First-principles data

r2SCAN+SOC run on monoclinic C6H16Cl2N4O10 (P21/c, no. 14) finished: valence spin splitting = 0.00 meV, valence spin splitting coefficient α = 0.00 eV Å, conduction spin splitting = 0.00 meV, conduction spin splitting coefficient α = 0.00 eV Å
r2SCAN+SOC run on monoclinic KBrCl6 (C2/m, no. 12) finished: valence spin splitting = 0.00 meV, valence spin splitting coefficient α = 0.00 eV Å, conduction spin splitting = 0.00 meV, conduction spin splitting coefficient α = 0.00 eV Å
r2SCAN+SOC run on monoclinic GaScBr4 (C2/m, no. 12) finished: valence spin splitting = 0.00 meV, valence spin splitting coefficient α = 0.00 eV Å, conduction spin splitting = 0.00 meV, conduction spin splitting coefficient α = 0.00 eV Å
r2SCAN+SOC run on triclinic C16H20F12O4 (P-1, no. 2) finished: valence spin splitting = 0.00 meV, valence spin splitting coefficient α = 0.00 eV Å, conduction spin splitting = 0.00 meV, conduction spin splitting coefficient α = 0.00 eV Å
r2SCAN+SOC run on rhombohedral AlNa2RbH6 (R3, no. 146) finished: valence spin splitting = 3 meV, conduction spin splitting = 0.00 meV
r2SCAN+SOC run on triclinic CuC3NH4I (P-1, no. 2) finished: valence spin splitting = 0.00 meV, valence spin splitting coefficient α = 0.00 eV Å, conduction spin splitting = 0.00 meV, conduction spin splitting coefficient α = 0.00 eV Å
r2SCAN+SOC run on C24H10N2Na2O18Zn4 (C2/m) finished: valence spin splitting = 0.00 meV, valence spin splitting coefficient α = 0.00 eV Å, conduction spin splitting = 0.00 meV, conduction spin splitting coefficient α = 0.00 eV Å
r2SCAN+SOC run on triclinic AgScCr2O8·2H2O (P-1, no. 2) finished: valence spin splitting = 0.00 meV, valence spin splitting coefficient α = 0.00 eV Å, conduction spin splitting = 0.00 meV, conduction spin splitting coefficient α = 0.00 eV Å
r2SCAN+SOC run on triclinic TiTl3OF5 (P1, no. 1) finished: valence spin splitting = 0.00 meV, conduction spin splitting = 40 meV
r2SCAN+SOC run on orthorhombic TlGeON (Pca21, no. 29) finished: valence spin splitting = 0.00 meV, conduction spin splitting = 37 meV
r2SCAN+SOC run on Cs2AsBrCl6 (Fm-3m) finished: valence spin splitting = 0.00 meV, valence spin splitting coefficient α = 0.00 eV Å, conduction spin splitting = 0.00 meV, conduction spin splitting coefficient α = 0.00 eV Å
r2SCAN+SOC run on monoclinic Al3LuCaO7 (P21, no. 4) finished: valence spin splitting = 0.00 meV, conduction spin splitting = 0.00 meV
r2SCAN+SOC run on Rb3Li3As2 (R-3m) finished: valence spin splitting = 0.00 meV, valence spin splitting coefficient α = 0.00 eV Å, conduction spin splitting = 0.00 meV, conduction spin splitting coefficient α = 0.00 eV Å
r2SCAN+SOC run on NaGeH (P21/m) finished: valence spin splitting = 0.00 meV, valence spin splitting coefficient α = 0.00 eV Å, conduction spin splitting = 0.00 meV, conduction spin splitting coefficient α = 0.00 eV Å
r2SCAN+SOC run on monoclinic ZnSrTeO5 (C2/c, no. 15) finished: valence spin splitting = 0.00 meV, valence spin splitting coefficient α = 0.00 eV Å, conduction spin splitting = 0.00 meV, conduction spin splitting coefficient α = 0.00 eV Å
r2SCAN+SOC run on monoclinic Pb4SBr6 (Cm, no. 8) finished: valence spin splitting = 6 meV, valence spin splitting coefficient α = 0.08 eV Å, conduction spin splitting = 27 meV, conduction spin splitting coefficient α = 0.53 eV Å